Calculated properties

The reaction OH* + aniline → NHPh* + H2O on native copper oxide modeled as Cu₂O(100) with 5.6 bridging OH nm⁻² (1.43 nm² supercell) was studied in r2SCAN+rVV10, where its newly formed Cu-N bond length in the product equals 1.91 angstrom.